Simulation summary

silicon solute at the Σ3[1-10](111) symmetrical tilt grain boundary in body-centered cubic tungsten, one solute atom per 0.70 nm²; RPBE (remark: the same calculation in r2SCAN missed its lab check); segregation energy at the most stable site, relative to a substitutional site in bulk W (negative = favorable segregation): -1.44 eV
isolated Br⁰–Ba⁰ atom pair, lowest electronic state found, positive if the Ba end is positive; scalar-relativistic r2SCAN; dipole moment μ at an interatomic distance of 1.3 Å: 1.18 D; dipole moment μ at an interatomic distance of 1.4 Å: 1.09 D; dipole moment μ at an interatomic distance of 1.5 Å: -0.01 D; dipole moment μ at an interatomic distance of 1.6 Å: -1.39 D; dipole moment μ at an interatomic distance of 1.8 Å: 0.26 D; dipole moment μ at an interatomic distance of 2 Å: 1.50 D
CaF2⁻(g) → CaF(g) + F⁻(g); ωB97M-V//ωB97X-D3(BJ) (remark: not checked against measurements); energy of dissociation at 0 K: 3.31 eV
the first intermediate in the aqueous cleavage of the Si-O bond of SiF3-OSi(OH)3 (a cluster model of SiO2) by OH⁻ with N(CH3)4⁺, 3 further explicit waters, etchant at 1 mol/L, its parts already together, associative path; at this point: adduct; ωB97M-V/SMD//B3LYP-D4; Si–O(leaving group) Wiberg bond index: 0.68; IAO net charge q(Si) of the central atom: 1.99 e; leaving O atom charge (IAO): -1.03 e
Ru(0001) (clean surface), reaction Hf(NMe2)4 → C8H23HfN4* + H* (by C-H scission; Hf(NMe2)4 = tetrakis(dimethylamido)hafnium) at a full inhibitor layer of aniline (bound by aniline → C6H6N* + ½ H2; 1.9 per nm²), 1.57 nm² cell, gas at 10 Pa; transition-state theory on rev-vdW-DF2//r2SCAN+rVV10 (remark: not checked against measurements; with estimated vibrations); Arrhenius activation energy referenced to the adsorbed state at 250 °C: 0.40 eV; log10(k/s⁻¹) from the adsorbed state at 250 °C: 9.2; log10 of the rate constant of the reverse reaction in s⁻¹ at 250 °C: 9.1; log10 of the reactive sticking coefficient at 250 °C: -5.0
COOH* dissociation to CO* and OH* on the silicon-terminated (021) surface of C49-phase TiSi2 (a < c < b setting); harmonic transition-state theory on RPBE//rev-vdW-DF2; log10(kf/s⁻¹) at 200 °C: 5.7; log10(kf/s⁻¹) at 300 °C: 7.2; log10(kf/s⁻¹) at 400 °C: 8.2; log10 of the reverse reaction rate per site in s⁻¹ at unit coverages and 300 °C: -0.5
LuSi (space group Cmcm), point defect C_{Si}; LAK + defect scattering theory (remark: not checked against measurements; another form has nearly the same energy); orientationally averaged specific residual resistivity (dilute limit): 21.5 μΩ cm per at.%
ligand-exchange pathway from InCl3 + SiH2Cl2 to InHCl2 + SiHCl3 in the gas phase; transition-state theory with Eckart tunneling on r2SCAN-D4//ωB97X-D3(BJ) (remark: not checked against measurements); log10 of the high-pressure-limit rate constant (cm³ molecule⁻¹ s⁻¹) at 100 °C: -23.2; log10 of the high-pressure-limit rate constant (cm³ molecule⁻¹ s⁻¹) at 200 °C: -21.4; log10 of the high-pressure-limit rate constant (cm³ molecule⁻¹ s⁻¹) at 300 °C: -20.3; log10 of the high-pressure-limit rate constant (cm³ molecule⁻¹ s⁻¹) at 400 °C: -19.4